DFT results

free-standing rs-MgO(100) (bulk space group Fm-3m, thickness of 4 cation layers), bare
functional: r²SCAN+rVV10
remark: not checked against measurements
average bond length of 5-fold coordinated surface O: 2.10 Å
average Bader charge of 5-fold coordinated surface O: -1.68 e